First-principles data

When C4 Ta3 Zr5 (Cm) is calculated with PBEsol (remark: doubtful: the cell and its end members may not have kept one structure), the mixing enthalpy with respect to P-3m1 Ta<sub>2</sub>C and P-3m1 Zr<sub>2</sub>C is 32.00 meV atom⁻¹.